DFT results

- NaI (space group P6_3/mmc, No. 194): PBEsol+D3(BJ) calculated electronic band gap 3.52 eV [lab value: NaI (Fm-3m): band gap 5.8 eV]
- YCo4B (space group P6/mmm, No. 191): LAK calculated electronic band gap 0.00 eV
- ordered CdS0.125Se0.875 (space group Pm, No. 6), under +4.5% shear between [100] and [010]: HSE06@PBE calculated electronic band gap 1.49 eV
- 1T-SnSe2, under +3.6% shear between [1-100] and [0001]: rev-vdW-DF2 calculated electronic band gap 0.27 eV [lab value: unstrained SnSe2 (CdI2 type (C6), P-3m1): band gap 1.0 eV (indirect)]
- CrAu4 (space group I4/m), spins ferromagnetic: PBEsol calculated electronic band gap 0.00 eV
- rhombohedral BaTiO3 (space group R3m): HSE06 calculated electronic band gap 3.83 eV [lab value: BaTiO3 (tetragonal, P4mm): band gap 3.3 eV]
- BaSr2Ti3O9 (space group P-3m1, No. 164), biaxially strained by +0.75% in the (0001) plane: HSE06 calculated electronic band gap 3.18 eV
- ordered Hf0.5Zr0.5N (space group P-6m2, No. 187): HSE06 calculated electronic band gap 0.00 eV